(101) surface of α-cristobalite SiO2 with 4.9 Q³ silanols/nm², loss peak (mostly the O-H stretch of OH bonded to Si) in the infrared difference spectrum (after less before, reacting groups only, field normal to the surface, 20 cm-1 line width) of the step O-H* + HfBr4 → O-HfBr3* + HBr, simulation cell of 1.6 nm² / r2SCAN+rVV10 (remark: not checked against measurements; the product may have lower forms) / infrared intensity lost (per cell, as that of one line of the same height): 3.3 km/mol
amorphous InGaZnO4, In atom (bonded to 5 O at 2.06 to 2.34 Å), defect-free, melt-quenched sample 5 / HSE06 on r2SCAN geometries (remark: such values missed their lab check, which had only other elements; a learned potential made the glass) / quadrupole coupling C_Q of ¹¹⁵In: 201 MHz